DFT results

formula & space group & method & calculated E_g [eV] & experimental value \\
\hline
La3TaO7 & C2221 & optB88-vdW & 3.66 & La3TaO7 (orthorhombic weberite, Cmcm): band gap = 4.6 eV \\